When BiO(HCO<sub>3</sub>) (P2<sub>1</sub>/c, No. 14) is calculated with r2SCAN+rVV10, the mean atomic volume is 10.8 Å^3/atom. We ran r2SCAN on NbW2B3 (Cmcm) and found that its formation energy is -0.55 eV/atom. When Be1 Ca7 La16 O48 Sn8 (P1, No. 1) is calculated with HSE06, the D<sub>calc</sub> is 6.19 g/cm³ and the decomposition energy (negative if stable) is 27 meV/atom. We ran the study of a defect (r2SCAN, against HSE06's band edges) on interstitial F in Ge2SiO6 (P42/mnm) and found that its defect formation energy at mid-gap under the most favorable growth conditions is 5.86 eV and its F_i formation energy (E<sub>F</sub> at midgap, elemental F reference) is 3.32 eV. We ran r2SCAN on the (11-22) facet of Hf3 N1 Si3 Ta2 (P6<sub>3</sub>/mcm, No. 193) and found that its E<sub>surf</sub> is 2.26 J/m2. When Ba1 O6 Sr2 (C2/m, No. 12) is calculated with r2SCAN, the magnetic moment is 0.00 μB per atom. We ran G₀W₀@r2SCAN on Ag2CdSiTeS3 (Cm) and found that its calculated difference between the direct and fundamental G0W0 band gaps without excitonic effects is 0.19 eV. When Ag10 Te1 (P4/nmm, No. 129) is calculated with r2SCAN+rVV10, the G-modulus is 22 GPa and the Young's modulus is 62 GPa. We ran derived from the study of a defect (r2SCAN, against HSE06's band edges), and from the study of self-trapping (r2SCAN, with the carrier's self-interaction removed) on the H interstitial in Bi3 Nb1 O7 (C222<sub>1</sub>, No. 20) and found that its ΔE for replacing h⁺ with H⁺ is -1.02 eV. When Cd1 Ge2 O5 (C2/c, No. 15) is calculated with r2SCAN, the mean atomic volume is 11.3 Å^3/atom. We ran r2SCAN+rVV10 on the (10-14) facet of Cs1 Nd1 S2 (R-3m, No. 166) and found that its E<sub>surf</sub> is 0.47 J/m2. When Zn4TeSe3 (P3m1) is calculated with HSE06 with spin-orbit coupling, the minimum direct gap minus fundamental gap from HSE06 with spin-orbit coupling is 0.00 eV and the SOC-induced band gap narrowing (HSE06) is 0.31 eV. When Co1 Pt2 (P6<sub>3</sub>/mmc, No. 194) is calculated with r2SCAN, the G-modulus is 90 GPa and the Young's modulus is 240 GPa. We ran r2SCAN on La2 Ru2 Tm3 (I4/mmm, No. 139) and found that its formation energy is -0.32 eV/atom. We ran r2SCAN on orthorhombic CaMoO<sub>3</sub> and found that its D<sub>calc</sub> is 5.16 g/cm³, its decomposition energy (negative if stable) is 35 meV/atom, its crystal binding energy relative to isolated atoms is 5.86 eV/atom and its Fermi-level density of states is 0.25 per eV per atom. Experimentally, it has a density of 5.171 g/cm³ (perovskite type, X-ray cell volume). When Pt3 Y7 (P6<sub>3</sub>mc, No. 186) is calculated with r2SCAN, the D<sub>calc</sub> is 7.44 g/cm³, the decomposition energy (negative if stable) is 15 meV/atom, the crystal binding energy relative to isolated atoms is 5.47 eV/atom and the Fermi-level density of states is 1.13 per eV per atom. When Hg6 Mg8 Ti1 Zn1 (Pmm2, No. 25) is calculated with r2SCAN (remark: with spin-orbit coupling), the decomposition energy (negative if stable) is 81 meV/atom. When a N substitutional on S in Al12 C5 S8 (I-4, No. 82) is calculated with r2SCAN+rVV10, against HSE06's band edges, the defect acceptor level above the valence band edge is 0.65 eV and the min(E<sub>T</sub> − E<sub>V</sub>, E<sub>C</sub> − E<sub>T</sub>) for the deepest defect level is 0.65 eV. When Ba1 P2 Zr1 (R-3m, No. 166) is calculated with r2SCAN, the mean atomic volume is 25.0 Å^3/atom. We ran HSE06+D3 on Cs8TaNbAs2S6 (P1) and found that its calculated direct band gap is 2.61 eV, its calculated band gap with SOC is 2.51 eV, its D<sub>calc</sub> is 4.45 g/cm³ and its decomposition energy (negative if stable) is 62 meV/atom. We ran r2SCAN+rVV10 on the (230) surface of In4AsP3 (Pmn21) and found that its E<sub>surf</sub> is 0.73 J/m2. When Ir1 P1 S1 (P2<sub>1</sub>3, No. 198) is calculated with r2SCAN+rVV10, the weighted surface energy of the Wulff shape is 2.13 J/m2, the percentage of total facet area from the dominant form in the equilibrium morphology is 58 %, the flatness of the minimum-surface-energy crystal shape is 1, the elongation ratio of the Wulff shape is 1 and the ΔE<sub>f</sub> (5 nm particle) is -0.620 eV/atom. We ran r2SCAN on B1 Co32 Si15 (Cm, No. 8) and found that its mean atomic volume is 10.4 Å^3/atom. When the (331) facet of Al1 Ti2 W1 (Fm-3m, No. 225) is calculated with r2SCAN, the work function is 4.24 eV.